Simulation summary

With rev-vdW-DF2, we obtain for the reaction Co(iPr-amd)2(g) + 2 SiH4(g) → CoSi2(s) + 6 C2H4(g) + 4 HCN(g) + 7 H2(g) (iPr-amd: N,N'-diisopropylacetamidinate) (remark: this method missed its lab check, putting depositions too far uphill) an electronic energy change of the reaction, ΔE of 9.91 eV, a free energy change of the reaction at 200 °C, 1 bar of each gas of -1.50 eV, a free energy change of the reaction at 300 °C, 1 bar of each gas of -3.53 eV and a free energy change of the reaction at 400 °C, 1 bar of each gas of -5.58 eV.
With RPBE, we obtain for In migration by the vacancy mechanism in Au (Fm-3m) (path: the lowest for long-range travel, on Au's site, paired with a vacancy of Au) (remark: a rival form or path lies close; the same calculation in PBEsol missed its lab check) a ΔP_min, lowest principal value of the transition-state elastic dipole tensor less the orientational average of the ground-state one (P > 0 for expansion) of 1.1 eV, a middle principal value of the elastic dipole difference between the transition state and the orientational average of the ground state, positive for expansion of 1.3 eV and a maximum eigenvalue of the elastic dipole difference P_saddle − ⟨Pgs⟩, with ⟨ ⟩ the average over orientations (positive = expansive) of 5.1 eV.
Calculations on an O atom (bonded to 4 In; 3.57 Å from the defect) at interstitial H (charge +1; as a hydroxyl; nearest metals In at 2.6 Å, In at 2.8 Å, In at 2.9 Å, In at 2.9 Å and In at 3.1 Å) in amorphous In-Zn-O with In:Zn = 5:1 with DFT-r2SCAN (remark: not checked against measurements; a learned potential made the glass; without the cell's charged background, about 0.2 eV higher per unit of positive charge; with the core hole its sign may differ) yield an initial-state oxygen 1s core-electron binding energy minus its mean value in the film without defects of 0.18 eV and an initial-state O 1s core-level binding energy shift relative to the same atom in the defect-free structure of 0.04 eV.
With rev-vdW-DF2, we obtain for the band of the bend of OH bonded to Si (the lower in wavenumber of 2 such; one mode per cell) at the reacting site before the step O-Ru(EtCp)* + N2H4 → O-Ru(NHNH2)* + EtCpH (earlier: Ru(EtCp)(dmpd) binds at O-H and loses dmpd as Hdmpd; dmpd = 2,4-dimethylpentadienyl) on hydroxylated α-cristobalite SiO2(101) (single silanols, 4.9 OH/nm²) (simulation cell of 1.6 nm²) (remark: not checked against measurements) an infrared band strength per cell for out-of-plane polarisation of 5.8 km/mol.
With ωB97M-V/SMD//B3LYP-D4, we obtain for the acid (H3O⁺) hydrolysis of the Ga–O bond of the Ga silicate cluster model Ga(OH)2(H2O)–OSi(OH)3 in water (3 extra explicit H2O, [etchant] = 1 M, hydrolysis pathway) (remark: this method missed its lab check; the metal has fewer neighbors than in many solids, so may react far more easily than its film; the metal may hold too few waters; ωB97M-V's barriers on metals are below measured ones; forms with a further bridge, which can be much lower, were left out) a gas-phase electronic energy component of the Gibbs free energy of activation at 25 °C of 47.1 kJ/mol, a continuum solvation contribution to the Gibbs energy of activation at 25 °C of -11.7 kJ/mol, a zero-point energy contribution to the Gibbs free energy of activation at 25 °C of -2.9 kJ/mol, a thermal contribution to the activation enthalpy (excluding zero-point energy) at 25 °C of -5.3 kJ/mol and an entropy correction (-TΔS) to the Gibbs activation energy at 25 °C of 9.4 kJ/mol.
With all-electron r²SCAN ΔSCF on r²SCAN+rVV10 geometries, we obtain for a C atom (bonded to 3 H and C) of gaseous butanal (isolated molecular species) a carbon 1s core-electron binding energy shift (ΔCEBE) from C bonded to 4 H in gaseous CH4 of -0.06 eV.
With HISS, we obtain for near-interface oxygen vacancy in a-HfO2/a-Al2O3 (0.1 Å deep in a-Al2O3, measured from interface 1) (remark: one site in one model; one charge is only metastable; the glass itself may hold the carrier; the defect moves or rebonds away from this site; a nearby site is lower; a lower state of another sort isn't counted; a lower structure may be missing; the same calculation in HSE06 missed its lab check) a defect level (+2/+1) above EV of a-HfO2 of 6.54 eV.
Calculations on a near-interface Si vacancy at nitrided SiO2 on the polar faces of 4H-SiC (5.8 Å into the 4H-SiC from interface 1, the Si face, (0001), of 4H-SiC against nitrided SiO2, at a site bonded to 4 C) with DFT-r2SCAN (remark: one site in one model; the defect moves or rebonds away from this site; the same calculation in HSE06 missed its lab check) yield a thermodynamic transition level ε(0/-1) relative to the 4H-SiC valence band maximum of 1.52 eV.
With PBEsol on HSE06 geometries, we obtain for Ti on Al's site in wurtzite AlN (P63mc) (charge -1, spin 1, about C3v symmetry, nucleus: Ti with 4 N at 2.07 to 2.22 Å, part of the defect and with the most spin) a Voronoi spin population of the atom of 1.421 electrons.
Calculations on a Zn atom (neighbours O at 1.92, 1.93 and 1.94 Å; nearest metal In at 2.83 Å; 2.1 Å from the defect) at an O vacancy (charge +2; the missing O was bonded to 2 In and 2 Zn; nearest metals Zn at 2.1 Å, In at 2.4 Å, Zn at 2.5 Å, In at 2.7 Å and In at 3.2 Å) in amorphous In-Zn-O with In:Zn = 2:1 with LAK on r²SCAN geometries (remark: such values missed their lab check; a learned potential made the glass) yield a C_Q(⁶⁷Zn) of 47.4 MHz and a quadrupolar asymmetry of 0.23.
With harmonic transition-state theory on RPBE//rev-vdW-DF2, we obtain for (CH3)3CNH2* dissociation to CH3C(CH2)(CH3)NH2* + H* on N(CH3)2/Mo(110) with 3.6 N(CH3)2 species/nm² (A = 1.12 nm²) (remark: the layer rearranges into a higher form than its reference, and a lower one may exist; may be too fast, as any rise to the separated fragments isn't counted) a log10 γ (reaction probability per gas-phase collision with the surface, no blocking by the layer, 300 °C) of -27.5.
Calculations on Ta_In in ordered In0.25Al0.75P (P-43m, cubic) (ordered alloy) with r²SCAN with HSE06 band edges (remark: such peaks were too low in GaN) yield a luminescence band maximum for radiative capture of a hole by the defect with charge 0 of 1.14 eV.